{"formula": "Ge3SSeTe", "sg": "#8", "xc": "WC", "energy of formation [eV/atom]": -0.24}
{"formula": "hexagonal iron monogermanide", "sg": "#191", "xc": "MACE-MPA-0 (machine-learned potential)", "energy of formation [eV/atom]": -0.13}